PBEsol predicts that the band of the O-H stretch of OH bonded to Si (one mode per cell) at the reacting site after the step O-SiH2I* + H2O → O-SiH2(OH)* + HI (earlier: SiH2I2 binds at O-H and loses I as HI) on α-cristobalite SiO2(101) with 4.9 single silanols per nm² (1.6 nm² cell) (remark: the product may have lower forms) has an average length of the stretching bonds of 0.976 Å.
rev-vdW-DF2 predicts that the band of the antisymmetric C-H stretch of CH3 bonded to C (2 modes per cell) at the reacting site after the step Si-H* + Si(nPr)Cl3 → Si-Si(nPr)Cl2* + HCl on H-terminated Si(100)-(2×1) (one H per dimer atom) (cell area 1.2 nm²) (remark: the product may have lower forms) has an average length of the stretching bonds of 1.102 Å.
r²SCAN+rVV10 predicts that the band of the antisymmetric Al-N stretch of NH bonded to three Al (mixed with the skeletal bend at NH bonded to three Al; skeletal bend at Al bonded to F and three N; 7 modes per cell) on AlN(10-10), with one F on each top Al and one H on each top N (0.9 nm² cell) has an average length of the stretching bonds of 1.887 Å, a Cartesian spring constant between the bonded atoms along the internuclear axis of 9.6 eV/Å² and a contribution of the assigned motion to the band of 57 %.
rev-vdW-DF2 gives the band of the antisymmetric Mo-Cl stretch of Cl bonded to Mo (mixed with the skeletal bend at Mo bonded to three Cl and two N; skeletal bend at Si bonded to four N; one mode per cell) at the reacting site after the step N-MoCl4* + NH3 → N-MoCl3(NH2)* + HCl (earlier: MoCl5 binds at N-H and loses Cl as HCl; one surface proton had also moved) on (0001) face of beta-Si3N4 carrying 6.0 NH2 sites and 6.0 NH sites per nm² (cell area 1.5 nm²) (remark: the product may have lower forms) an average length of the stretching bonds of 2.379 Å.
rev-vdW-DF2 gives the band of the antisymmetric Mo-F stretch of F bonded to Mo (mixed with the bend of OH bonded to two Al; the higher in wavenumber of 2 such; one mode per cell) at the reacting site after the step O-H* + MoF6 → O-MoF5* + HF on hydroxyl-covered (0001) face of alpha-Al2O3 with 15.3 bridged OH groups/nm² (cell area 1.4 nm²) (remark: the product may have lower forms) an average length of the stretching bonds of 1.891 Å.
rev-vdW-DF2 gives the band of the symmetric C-H stretch of CH3 bonded to N (one mode per cell) at the reacting site after the step SiMe3(NMe2) → SiMe3* + NMe2* on adsorbate-free (-111) face of monoclinic-phase HfO2 (cell area 1.3 nm²) (remark: the product may have lower forms) an average length of the stretching bonds of 1.109 Å.